Task: estimate the HSE06 on r2SCAN geometries result for Cd on Ga's site at the threading edge (a-type) dislocation in GaN in P6$_{3}$mc, hexagonal (Burgers vector 1/3⟨11-20⟩, line along [0001], glide plane (1-100), core structure: 5/7 ring, one defect per 10.4 Å of line) (remark: the same calculation in r2SCAN missed its lab check in Si).
Answer: dislocation binding energy for a Fermi level 1.6 eV above the valence band maximum, positive if attractive 1.61 eV and dislocation binding energy for a Fermi level 2.8 eV above the valence band maximum, positive if attractive 1.40 eV

Q: What does PBEsol ΔSCF on r2SCAN+rVV10 geometries give for a Cl atom (in ClH2Si; bonded to Si, and to Al of the surface) of reacted SiH2Cl2 (split into ClH2Si (on Al and F) and Cl (on Al)) on F/AlN(0001) at θ = 0.75 F per surface Al (surface coverage 1.00 nm⁻²) (remark: not checked against measurements; the slab has an unscreened polarization field; other products may be lower)?
A: The Cl 2p3/2 BE shift (reference: Cl attached to Si in SiH$_{2}$Cl$_{2}$ vapor) is 0.59 eV.